Calculated properties

pre-reactive complex for the silylation reaction Al(CH3)2Cl + SiH2Cl2 → Al(SiHCl2)(CH3)2 + HCl in the gas phase, multiplicity: singlet by ωB97X-D3(BJ) -> entropy at 298 K and 1 bar relative to the separated reactants -157.7 J/(mol K), Al-Cl distance (additional bond between the two reactants) 2.55 Å, Al-Cl Mayer bond order (additional bond between the two reactants) 0.32, total Hirshfeld charge on the first reactant's atoms -0.17 e
product complex of the gas-phase ligand exchange Ni(CH2CHCH2)Cp + SiH3N(CH3)2 → Ni(N(CH3)2)Cp + SiH3CH2CHCH2, multiplicity: singlet by ωB97X-D3(BJ) -> entropy at 298 K and 1 bar relative to the separated reactants -211.3 J/(mol K), total Hirshfeld charge on the first reactant's atoms 0.18 e
reactant complex of the gas-phase ligand exchange MoO2F2 + SiH3N(CH3)2 → MoO2(N(CH3)2)F + SiH3F, multiplicity: singlet by ωB97X-D3(BJ) -> entropy at 298 K and 1 bar relative to the separated reactants -191.9 J/(mol K), total Hirshfeld charge on the first reactant's atoms -0.23 e
reactant complex of the gas-phase reaction MoH2Cp2 + Si(NH2)3 → MoHCp2 + SiH(NH2)3, doublet; second reactant: a molecular model of a K centre, which is a threefold Si with an unpaired electron; surface modeled: silicon nitride by ωB97X-D3(BJ) -> entropy at 298 K and 1 bar relative to the separated reactants -178.2 J/(mol K), Mo-Si distance (additional bond between the two reactants) 2.51 Å, Mo-Si Mayer bond order (additional bond between the two reactants) 0.74, H-Si distance (additional bond between the two reactants) 1.97 Å, H-Si Mayer bond order (additional bond between the two reactants) 0.22, total Hirshfeld charge on the first reactant's atoms 0.08 e